Simulation summary

Formula & Symmetry & System & Functional & Result \\
\hline
Zn$_4$Li$_7$NaGe$_4$Se$_8$S$_8$ & P1, triclinic & - & r2SCAN+rVV10 & density 3.60 g/cm³; energy above competing phases 15 meV/atom; cohesive energy 3.50 eV/atom \\
Pt$_8$Ge$_5$As$_3$S$_8$ & P1, triclinic & - & r2SCAN & density 9.54 g/cm³; energy above competing phases 39 meV/atom; cohesive energy 4.61 eV/atom; states at Fermi level 0.32 per eV per atom \\
Zn$_8$MgCu$_{15}$BiGe$_7$S$_{32}$ & P1, triclinic & no spin & r2SCANh & density 4.42 g/cm³ \\
TaScO$_4$ & P$\bar{4}$2$_1$m, tetragonal & - & r2SCAN & density 6.78 g/cm³; energy above competing phases 19 meV/atom; cohesive energy 7.35 eV/atom \\
Hg$_7$MoAs$_6$P$_7$ & R3, rhombohedral & - & r2SCAN+rVV10 & density 7.24 g/cm³; energy above competing phases 227 meV/atom; cohesive energy 2.46 eV/atom \\
NbZn$_2$Cd$_2$Li$_3$S$_8$ & P$\bar{4}$, tetragonal & - & r2SCAN & density 3.41 g/cm³; energy above competing phases 58 meV/atom; cohesive energy 3.56 eV/atom \\
Hf$_2$CeN$_4$ & Cmcm, orthorhombic & - & r2SCAN & density 10.19 g/cm³; cohesive energy 6.95 eV/atom; states at Fermi level 0.013 per eV per atom \\
Al$_2$MoTi$_3$ & P$\bar{3}$m1, trigonal & - & r2SCAN & density 5.10 g/cm³; energy above competing phases -30 meV/atom; cohesive energy 4.90 eV/atom; states at Fermi level 0.34 per eV per atom \\
Hf$_{14}$MgN$_{14}$Cl$_{14}$ & R$\bar{3}$, rhombohedral & - & r2SCAN & density 7.14 g/cm³; energy above competing phases 49 meV/atom; cohesive energy 6.16 eV/atom; states at Fermi level 0.09 per eV per atom \\
Zr$_4$Si$_5$Se & Cmcm, orthorhombic & - & r2SCAN & density 5.47 g/cm³; energy above competing phases 67 meV/atom; cohesive energy 5.75 eV/atom; states at Fermi level 0.29 per eV per atom \\
La$_2$Cs$_2$S$_3$ & R$\bar{3}$m, rhombohedral & - & rev-vdW-DF2 & density 4.21 g/cm³; energy above competing phases 31 meV/atom; states at Fermi level 0.45 per eV per atom \\
Be$_3$HgTe$_4$ & Pmn2$_1$, orthorhombic & - & r2SCAN+rVV10 & density 6.14 g/cm³; energy above competing phases 24 meV/atom; cohesive energy 3.16 eV/atom \\